SevenNet-l3i5 (machine-learned potential) gives the point defect Sc_Lu in YLuO3 [P3m1] (1 out of 6) a substitution energy of 0.5 eV.
r2SCAN predicts that Hg substituting for Al (site 4 of 5) in WMoAl10 [P312] (1 in 30) (remark: doubtful: it includes the strain energy of another functional's geometry) has a substitution energy of 1.8 eV.
PBEsol gives the point defect In_Sn in zinc tin trioxide (ZnSnO3) [C2/m] (1 out of 6) a substitution energy of 2.4 eV.
LDA predicts that the point defect Mn_Cu in stannite-type ZnCu2GeTe4 (1 out of 8) (remark: doubtful: it includes the strain energy of another functional's geometry) has a substitution energy of 0.8 eV.
PBEsol gives the point defect C_N (site 2 of 2) in NbTaN [P31m] (1 out of 9) a substitution energy of 1.4 eV.
PBEsol gives the point defect P_Se in mercury(II) selenide (HgSe) [R3m] ((111)-oriented, in-plane biaxial strain of -1.2%, 1 of 16 sites doped) a substitution energy of 1.0 eV.
WC predicts that the point defect Ge_Ga in gallium monophosphide (GaP) [R-3m] (1 out of 26) (remark: doubtful: it includes the strain energy of another functional's geometry) has a substitution energy of 0.9 eV.
rev-vdW-DF2 gives the point defect Ba_Rb in elemental rubidium (Rb) [Im-3m] (1 out of 32) (remark: doubtful: it includes the strain energy of another functional's geometry) a substitution energy of 0.4 eV.
SevenNet-l3i5 (machine-learned potential) predicts that the point defect Sb_Bi (next to 2 La, 7 Li and 1 Y) in Bi4YLaLi6 [P2/m] (1 out of 8) has a substitution energy of -0.5 eV.
PBE predicts that Ge substituting for Si in Pt2Si [I4/mmm] (1 in 8) (remark: doubtful) has a substitution energy of 1.0 eV.
PBE gives Si substituting for Ga in GaFeO3 [R32] (1 in 8) (remark: not the ground state; doubtful) a substitution energy of -2.7 eV.
PBE predicts that the point defect B_Sn in SnMg2GeO6 [R3] (1 out of 4) (remark: doubtful) has a substitution energy of 2.6 eV.
MACE-MPA-0 (machine-learned potential) predicts that the point defect Sb_Zr (site 1 of 2) in Zr3GeO8 [Cmmm] (1 out of 12) has a substitution energy of 5.3 eV.
PBEsol gives the point defect Sr_Th (8-fold site) in Bi3Th5 [P6_3/mcm] (1 out of 20) a substitution energy of 0.1 eV.
PBEsol gives Sn substituting for In (site 2 of 5) in In5PAs4 [Cm] (1 in 15) (remark: doubtful) a substitution energy of 0.6 eV.
PBE+D3 predicts that the point defect Al_Cd in Zn2CdO3 [P3m1] (1 out of 4) (remark: doubtful: it includes the strain energy of another functional's geometry) has a substitution energy of -4.4 eV.
PBEsol gives the point defect F_O in HAlO2 [Pa-3] (1 out of 16) a substitution energy of 3.5 eV.
MACE-MPA-0 (machine-learned potential) gives the point defect Au_Ni in rhombohedral trinickel carbide (1 out of 24) a substitution energy of 1.6 eV.
PBE+D3(BJ) gives the point defect As_S in In2SeS [R3m] (1 out of 7) (remark: doubtful) a substitution energy of 1.6 eV.
SevenNet-0 (machine-learned potential) predicts that Co substituting for Ru in hcp Ru [P63/mmc] (1 in 36) has a substitution energy of 0.5 eV.
PET-OMat-S (machine-learned potential) predicts that the point defect Fe_Ni (site 1 of 2) in Ni3CoSi8 [Cmmm] (1 out of 6) has a substitution energy of -0.2 eV.
MACE-MPA-0+D3(BJ) (machine-learned potential) gives the point defect Nb_W in MoWS2Se2 [P-3m1] (1 out of 6) a substitution energy of -0.8 eV.
PET-OMat-S (machine-learned potential) predicts that the point defect Zn_Ga in GaCuSSe [I2_12_12_1] (1 out of 8) has a substitution energy of 0.0 eV.
LDA gives Sc substituting for Zr (site 2 of 4) in Zr4PtPd3Si4 [Pm] (1 in 8) (remark: doubtful: it includes the strain energy of another functional's geometry) a substitution energy of 0.1 eV.
AM05 gives the point defect Mg_Sn in Si2GeSn [R3m] (1 out of 7) (remark: doubtful: it includes the strain energy of another functional's geometry) a substitution energy of 1.5 eV.
PBE predicts that Si substituting for B in Na3BN2 [P21/c] (1 in 4) has a substitution energy of 2.3 eV.
PBE predicts that the point defect Sb_Si (site 1 of 2) in GeSi2N4 [Cc] (1 out of 8) (remark: doubtful) has a substitution energy of 5.2 eV.
SevenNet-0 (machine-learned potential) predicts that the point defect W_Ta in C15 V2Ta (1 out of 8) has a substitution energy of -0.2 eV.
LDA predicts that Sb substituting for Sn in PbSnF4 [C2221] (1 in 4) (remark: doubtful: it includes the strain energy of another functional's geometry) has a substitution energy of 2.1 eV.
SevenNet-0 (machine-learned potential) gives the point defect Sn_As (next to 4 Al) in Al4GaInAs6 [P2] (1 out of 12) a substitution energy of 1.4 eV.
RPBE gives the point defect Pb_Na in In3SrNaP4 [P-43m] (1 out of 4) (remark: doubtful: it includes the strain energy of another functional's geometry) a substitution energy of 2.0 eV.
PBEsol gives Cu substituting for Mg (site 3 of 3) in Mg2ZnO3 [P-3m1] (1 in 16) a substitution energy of 4.9 eV.